{"formula": "Zn₃Cd₃Se₅Te", "sg": "P3m1, no. 156", "case": "under biaxial strain of +1.6% in the (0001) plane, other dimensions fixed", "xc": "hybrid DFT (HSE06)", "remark": "doubtful: two programs disagree under PBEsol", "directionally averaged hole effective mass (harmonic mean) [m0]": 0.341}
{"formula": "Ni₆CrP", "sg": "P4/mmm, no. 123", "xc": "MACE-MPA-0 (machine-learned potential)", "volume per atom [Å^3/atom]": 11.0}
{"formula": "GaInLa", "sg": "P6₃/mmc, no. 194", "case": "at the lattice parameters of LaHgGa", "xc": "MVS", "mean density of states in a window of roughly ±0.2 eV centred on E_F [states/eV per atom]": 0.424}
{"formula": "K₂Sb₂SSe₃", "sg": "P1, no. 1", "case": "under 2 GPa", "xc": "hybrid DFT (HSE06)", "volume per atom [Å^3/atom]": 29.8}
{"formula": "Sn₂CuV", "sg": "P4/mmm, no. 123", "xc": "optB88-vdW", "remark": "not the ground state; doubtful", "Debye temperature derived from elastic moduli [K]": 205.5}
{"formula": "monoclinic Cr₅Te₈", "sg": "C2/m, no. 12", "xc": "HSEsol", "calculated E_gap [eV]": 0.00}
{"formula": "Al₇NSb₆", "sg": "I4̄m2, no. 119", "xc": "PET-OMat-S (machine-learned potential)", "volume per atom [Å^3/atom]": 26.2}
{"formula": "IrErSi₃", "sg": "I4mm, no. 107", "case": "under uniaxial strain of -1.6% in the [001] direction", "xc": "SevenNet-l3i5 (machine-learned potential)", "strain-induced change in total energy [meV atom⁻¹]": 1.060, "tension-positive uniaxial stress [GPa]": -1.245}